Computed values

With HSE06, we obtain for a substitutional zinc impurity at the aluminum site (6-fold site) in a sheet of Al2S3 (1 in every 8 substituted) (remark: doubtful) an E_vac − E_CBM of 6.72 eV. With mBEEF, we obtain for the (10-10) surface of PdAgSn2 (space group P-3m1) (10.8 Å film) (remark: doubtful: it includes the strain energy of another functional's geometry) a specific surface energy of 0.77 J/m². With BEEF-vdW, we obtain for orthorhombic PtFeLaB2 (space group F222, #22) (remark: doubtful: the average over energy may be far from the value at the Fermi level itself, and can even change the other way) a density of states within about 0.4 eV of the Fermi energy of 0.495 states/eV per atom. Calculations on Pb4Zn3SnSe4Te4 (space group C2/m) with r2SCAN (remark: doubtful: the cell and its end members may not have kept one structure) yield an enthalpy of mixing ΔH_mix from the P2/m end members PbSnSeTe and PbZnSeTe of 19.41 meV atom⁻¹. Calculations on hexagonal Pd6Y2Sb3 (space group P-62m, #189) with r2SCAN+SOC yield a mean atomic volume of 20.6 A^3/atom. With r2SCAN, we obtain for tetragonal Nb2TiSb (space group P4_2/mmc, #131) a lattice parameter a of 5.256 Å and a c lattice constant of 5.262 Å. Calculations on a substitutional zinc impurity at the platinum site in monoclinic Pt2Rh2Ti3 (space group C2/m, #12) (1 in every 8 substituted) with r2SCAN+rVV10 yield a density of states within about 0.4 eV of the Fermi energy of 0.763 states/eV per atom. With r2SCAN+D4, we obtain for trigonal AuInSb2(11-20) (space group P3m1, #156) (8.6 Å slab) a density of states within about 0.2 eV of the Fermi energy of 0.092 states/eV per atom. Calculations on orthorhombic Au2RbPSe4(010) (space group I222, #23) (12.0 Å slab) with HSE06 yield a calculated bandgap energy of 2.65 eV. Calculations on a substitutional iridium impurity at the nickel site (site 1 of 2) in rhombohedral Ni4SrO8 (space group R-3m, #166) (1 in every 8 substituted) with PBEsol+DMFT yield a largest screened d-shell local moment in the paramagnetic phase of 1.709 Bohr magnetons and a max. d-shell μ_inst of 1.797 Bohr magnetons. Calculations on a substitutional molybdenum impurity at the niobium site in orthorhombic NbZrHf2N4 (space group Pmm2, #25) (1 in every 4 substituted) with r2SCAN yield a density of states within about 0.4 eV of the Fermi energy of 0.324 states/eV per atom. Calculations on S substituting for N in Hf3Zr3C4N2 (space group P-3m1) (1 in 6) with r2SCAN yield a lattice parameter a of 3.307 Å, a c lattice constant of 16.23 Å, an average distance from the dopant site to its 6 nearest neighbors of 2.527 Å and a volumetric strain based on volume per atom of 2.575 %. Calculations on P substituting for S (site 1 of 3) in MoReS3Te (space group Pm) (16.7% P) with LDA (VWN) yield a density of states within about 0.4 eV of the Fermi energy of 0.459 states/eV per atom. Calculations on a neutral missing zinc atom (site 6 of 7) in triclinic Zn11PdCa (space group P-1, #2) (26-atom cell, μ_i = μ_i(pure element)) with HSE06 (remark: doubtful: it includes the strain energy of another functional's geometry) yield a ΔE_f of 0.81 eV. With rVV10, we obtain for a free-standing 2D crystal of monoclinic Mo3TaSe8 (space group Pm, #6) (1L) an E_form of -0.52 eV atom⁻¹. Calculations on hexagonal AuCaAs(11-20) (space group P-6m2, #187) (15.2 Å slab) with r2SCAN+rVV10+SOC yield a density of states within about 0.2 eV of the Fermi energy of 0.244 states/eV per atom. Calculations on monoclinic Pt3SSe3Te2 (space group Cm, #8) with rev-vdW-DF2 yield a density of states within about 0.4 eV of the Fermi energy of 0.258 states/eV per atom. With r2SCAN, we obtain for Zr substituting for Cu (site 2 of 2) in kesterite Cu2ZnSnSe4 (space group I-4) (1 in 10) (remark: doubtful) a substitution energy E_sub of -0.41 eV. Calculations on N substituting for O in Cs3PtO4 (space group I4/mmm) (1 in 16) with BEEF-vdW (remark: doubtful: it includes the strain energy of another functional's geometry) yield a substitution energy E_sub of 3.32 eV. Calculations on monoclinic Ag2Sr2Ge (space group C2/c, #15) with PET-OMAD-S (machine-learned potential) yield a mean atomic volume of 24.9 A^3/atom. With HSE06, we obtain for tetragonal AlZn4Au5(110) (space group P4/mmm, #123) (8.9 Å slab) a calculated bandgap energy of 0.00 eV. With rMS-RPBEl, we obtain for a substitutional titanium impurity at the antimony site in rhombohedral KB2SbO6 (space group R-3, #148) (1 in every 4 substituted) a total spin moment per cell of 0.999 Bohr magnetons and a maximum local spin moment of 0.110 Bohr magnetons. Calculations on tetragonal Sn2Ir2Ca (space group P4/nmm, #129) with PBEsol yield a mean atomic volume of 21.1 A^3/atom. With SevenNet-0+D3(BJ) (machine-learned potential), we obtain for Cl substituting for S (site 1 of 6) in Cd7HgS6Te2 (space group P3m1) (1 in 18) a substitution energy E_sub of -0.31 eV. Calculations on a substitutional carbon impurity at the oxygen site (site 1 of 2) in orthorhombic GaLaO3 (1 in every 24 substituted) with HSE06 (remark: doubtful: two programs disagree under PBEsol) yield a maximum local spin moment of 1.089 Bohr magnetons. With PBEsol, we obtain for monoclinic Zn4Cd2Mg2Te5Se3 (space group Pm, #6) a mean atomic volume of 28.5 A^3/atom. Calculations on a substitutional gold impurity at the rhodium site (6-fold site) in cubic Rh7Yb4Sb6 (space group Im-3m, #229) (1 in every 14 substituted) with HSEsol yield a density of states within about 0.4 eV of the Fermi energy of 0.533 states/eV per atom. With r2SCAN, we obtain for a neutral Nb-on-Hf antisite in Hf2TiNbSi8 (space group C222) (36-atom cell, from the pure elements) a ΔE_f of -0.18 eV. With MACE-MPA-0 (machine-learned potential), we obtain for monoclinic ZrHfO3 (space group C2/m, #12) a mean atomic volume of 13.4 A^3/atom. With r2SCAN, we obtain for a neutral N vacancy (site 1 of 3) in Zr7CN6 (space group C2/m) (42-atom cell) an average nearest-neighbor outward relaxation at the defect site of 0.069 Å and a maximum host-atom displacement of 0.076 Å. Calculations on orthorhombic Co3NiB2 (space group Fmm2, #42) with mBEEF yield a density of states within about 0.4 eV of the Fermi energy of 0.589 states/eV per atom, a spin polarization ratio near the Fermi energy of -40.30 % and a maximum local spin moment of 1.334 Bohr magnetons. With HSE06, we obtain for a substitutional selenium impurity at the sulfur site (4-fold site) in triclinic MgS2O7 (space group P-1, #2) (1 in every 8 substituted) a lattice parameter a of 4.971 Å, a lattice constant b of 6.977 Å, a c lattice constant of 8.418 Å, an average distance from the dopant site to its 4 nearest neighbors of 1.645 Å and a volumetric strain based on volume per atom of 1.808 %.